DFT results

r2SCAN gives a neutral vacant arsenic site (Va_As) in UAsS (I4/mmm, No. 139) (calculated in a cell of 30 atoms) a density of states within about 0.4 eV of the Fermi level of 0.800 states/eV per atom, a spin polarisation near the Fermi level of 79.61 % and a largest spin moment on one atom of 2.372 μB.
PBEsol gives a (001) film of Fe4Co3 (about 10 Å thick ({100} on the underlying cubic axes), with Cr for the outermost Fe) (remark: doubtful) a spin polarisation near the Fermi level of 40.47 %.
MACE-MPA-0 (machine-learned potential) gives Zr₄GaC (P4/mcc, No. 124) a formation energy of -0.4 eV/atom.
PBEsol predicts that a neutral Hf vacancy in Hf2CoNi3Si4 (P-4m2) (40-atom cell, from the pure elements) has a formation energy of 4.1 eV.
HSE06 predicts that chalcopyrite ZnGeAs₂ has a calculated widest gap near the Fermi level of 1.128 eV and a calculated gap between filled and empty levels of 1.128 eV. In experiments on it, the band gap is 1.15 eV.
PET-MAD-S 1.6 (machine-learned potential) predicts that the (100) surface of BaPtGa3 (I4mm) (11.2 Å film) has a surface energy of 0.8 J/m2.
r²SCAN+rVV10 gives nitrogen at the phosphorus position (N_P) (next to 3 Al and 1 In) in InAl₃PAs₃ (P3m1, No. 156) (1-in-6 replacement) a substitution energy of 0.9 eV.
PBEsol predicts that a Ti₆CoS₂(101̄0) slab (P6̄2m, No. 189) (film thickness 11.6 Å) has a calculated band gap of 0.0 eV.
PBEsol predicts that Mg₂Zn₂SnHg₃Te₈ (C2, No. 5) has a volume of 34 Å³/atom.
r2SCAN predicts that Sc₆Ir₅Pt (Cmmm, No. 65) has a density of states within about 0.4 eV of the Fermi level of 0.330 states/eV per atom.
r2SCAN predicts that a PtPd₃Te₈(101̄0) slab (P3̄m1, No. 164) (film thickness 10.5 Å) has a surface energy of 0.4 J/m2.
HSE06 gives zirconium at the hafnium position (Zr_Hf) in HfTaV₂Ge₂ (P4mm, No. 99) (1-in-4 replacement) a density of states within about 0.4 eV of the Fermi level of 0.304 states/eV per atom.
HSE06 gives BaMgAg (P4/nmm) a density of states within about 0.2 eV of the Fermi level of 0.779 states/eV per atom.
HSE06 gives phosphorus at the oxygen position (P_O) (next to 2 Ru) in Ba₂TiRuO₆ (P4/mmm, No. 123) (1-in-18 replacement) (remark: doubtful: it includes the strain energy of another functional's geometry) a substitution energy of 3.7 eV.
PBEsol+U predicts that a neutral vacant selenium site (Va_Se) in NpOSe (P4/nmm, No. 129) (calculated in a cell of 24 atoms) has a net spin moment of the cell of 26 μB and a largest spin moment on one atom of 3.391 μB.
PET-MAD-S 1.6 (machine-learned potential) gives the (110) surface of Pd2Bi (Cmc21) (10.1 Å film) a surface energy of 0.5 J/m2.